Computed values

When Bi1 Sb3 Se6 (space group Cm, no. 8) is calculated with rVV10, the energy of formation is -0.3 eV/atom. When BaAu2Si (space group Pmmn) is calculated with optB88-vdW, the energy of formation is -0.5 eV/atom. We ran r2SCAN on Ni3Al2Bi (space group P-6m2) and found that its energy of formation is -0.2 eV/atom. When S8 V3 W1 (space group P-6m2, no. 187) (keeping the WMo3S8 lattice) is calculated with rVV10, the lowest optical phonon at the zone centre (negative if imaginary) is 14.81 cm⁻¹. We ran PBEsol+D3(BJ) on Ag1 As1 Ca1 O4 (space group Cmcm, no. 63) and found that its calculated smallest direct gap is 2.278 eV. We ran HSE06 on ordered Na0.5Li0.5AuF4 (space group C2/m, no. 12) and found that its shortest distance from F to its first shell of neighbours is 1.909 Å and its longest distance from F to its first shell of neighbours is 1.928 Å. We ran LDA (VWN) on Co2 Ni1 Pt1 (space group I4/mmm, no. 139) (-2% equibiaxial strain in (100)) and found that its density of states within about 0.2 eV of the Fermi level is 1.212 states/eV per atom, its mean Fermi velocity is 2.823 10⁵ m/s, its spin polarisation near the Fermi level is -69.64 % and its largest spin moment on one atom is 1.746 μB. We ran TM on C4 Hf1 Si1 Ti2 (space group P3m1, no. 156) and found that its hole mass (harmonic mean over directions) is 1.291 m_e. We ran optPBE-vdW on YInGaAlSb4 (space group Pm) and found that its volume is 35 Å³/atom. We ran SevenNet-0 (machine-learned potential) on Bi1 Li2 Na1 (space group Immm, no. 71) and found that its highest zone-centre vibration of the computed cell is 264.2 cm⁻¹. We ran HSE06 on VWC (space group P31m) and found that its calculated band gap is 0.0 eV. When B1 Ga3 Ti2 (space group Imm2, no. 44) is calculated with r2SCAN, the volume is 14 Å³/atom.